Calculated properties

Task: estimate the PET-OMat-S (machine-learned potential) result for NaRuF6 in #148 (-0.5% biaxial strain in the (0001) plane) (remark: doubtful: it relaxed to a cell whose proportions differ from the given one's by over 8%).
Answer: wavenumber of the lowest-lying optical phonon at the Brillouin zone centre (negative if imaginary) 48.98 cm-1